Calculated properties

O<sub>6</sub>RbU<sub>2</sub> [No. 129] | r²SCAN | ρ 7.04 g/cm^3 | energy above the lowest-energy combination of other phases 43 meV atom⁻¹ | cohesion energy 6.39 eV per atom